First-principles data

cubic RhAl (rhodium aluminide) (Pm-3m), Co diffusing by the vacancy mechanism, Al-site substitutional–vacancy pair, vacancy also on the Al site / r2SCAN (remark: this method missed its lab check) / activation energy of diffusion at a fixed vacancy concentration 2.58 eV
cubic NbC (niobium(IV) carbide) (Fm-3m), Ni diffusing by the vacancy mechanism, C-site substitutional–vacancy pair, vacancy also on the C site / PBEsol on r2SCAN geometries (remark: the same calculation in r2SCAN missed its lab check; the ideal crystal is unstable in this method) / activation energy of diffusion at a fixed vacancy concentration 2.64 eV
cubic Mo3Al (Pm-3n), Mg diffusing by the vacancy mechanism, Mo-site substitutional–vacancy pair, vacancy also on the Mo site / PBEsol on r2SCAN geometries (remark: the same calculation in r2SCAN missed its lab check; an upper bound) / activation energy of diffusion at a fixed vacancy concentration 2.74 eV
orthorhombic TiSi2 (titanium disilicide) (Cmcm), Os diffusing by the vacancy mechanism, substituting for Ti, with an Ti vacancy partner, cell setting a < c < b / RPBE on r2SCAN geometries (remark: the same calculation in r2SCAN missed its lab check; an upper bound) / activation energy of diffusion at a fixed vacancy concentration 3.81 eV
ScAl (Pm-3m), Zr migration by the vacancy mechanism, on Sc's site, paired with a vacancy of Sc / RPBE on r2SCAN geometries (remark: the same calculation in r2SCAN missed its lab check; the whole cell distorts, so it may depend on the cell's size) / activation energy of diffusion at a fixed vacancy concentration 1.30 eV